DFT results

r2SCAN+D3(BJ) predicts that a 2D sheet of NiTeS [P3m1, #156] (2-layer slab) has a DOS near EF (about ±0.2 eV) of 0.425 states/eV per atom.

PBEsol predicts that the (110) surface of HoCu2In [Fm-3m] (9.2 Å film) has a DOS near EF (about ±0.2 eV) of 1.392 states/eV per atom, an electron spin polarization in an energy window around EF of -58.09 % and a highest spin magnetic moment among all atomic sites of 3.641 μB.

PBEsol predicts that the (110) surface of Ti2CoGa [P4/mmm, #123] (7.8 Å thick film) has a DOS near EF (about ±0.2 eV) of 1.042 states/eV per atom.

rev-vdW-DF2 gives a sheet of TaPtSe5 [Cmcm] (1 layer) (remark: doubtful) a DOS near EF (about ±0.2 eV) of 0.256 states/eV per atom.

HSE06 gives the (100) surface of Sc2Co2Si [Immm, #71] (5.6 Å thick film) a DOS near EF (about ±0.2 eV) of 0.463 states/eV per atom.

vdW-DF3-opt2 gives Ta2CN [Cmc2_1, #36] a DOS near EF (about ±0.2 eV) of 0.518 states/eV per atom.

HSE06 gives the (110) surface of In3Te [Pnma, #62] (8.8 Å thick film) (remark: doubtful) a DOS near EF (about ±0.2 eV) of 0.175 states/eV per atom.

optB88-vdW gives the (110) surface of RuIr4 [I4/m, #87] (12.8 Å thick film) a DOS near EF (about ±0.2 eV) of 1.103 states/eV per atom.

LDA predicts that the (001) surface of ScNiAl2 [Cmcm, #63] (16.6 Å thick film) has a DOS near EF (about ±0.2 eV) of 0.579 states/eV per atom.

PBEsol gives the (110) surface of Y5SbBi4 [I4/m] (13.9 Å film) a DOS near EF (about ±0.2 eV) of 0.152 states/eV per atom.

LDA predicts that the (10-10) surface of Nb5Mo4 [P-3m1, #164] (7.8 Å thick film) has a DOS near EF (about ±0.2 eV) of 0.930 states/eV per atom.

HSE06 gives the (10-10) surface of Pd6SnTe2 [P-62m, #189] (19.3 Å thick film) a DOS near EF (about ±0.2 eV) of 0.358 states/eV per atom.

PBEsol gives the (10-10) surface of Y3IrPd2Al3 [P-62m, #189] (18.1 Å thick film) a DOS near EF (about ±0.2 eV) of 0.686 states/eV per atom.

PBEsol predicts that the (110) surface of Ag7Cu [P4/mmm, #123] (8.1 Å thick film) (remark: doubtful) has a DOS near EF (about ±0.2 eV) of 0.347 states/eV per atom.

r2SCAN+rVV10 gives the (110) surface of RuCoGa2 [Fm-3m, #225] (6.2 Å thick film) a DOS near EF (about ±0.2 eV) of 0.533 states/eV per atom, an electron spin polarization in an energy window around EF of -5.17 % and a highest spin magnetic moment among all atomic sites of 1.613 μB.

HSE06 gives the (110) surface of V3Ru2 [P4/mmm, #123] (8.4 Å thick film) a DOS near EF (about ±0.2 eV) of 0.686 states/eV per atom.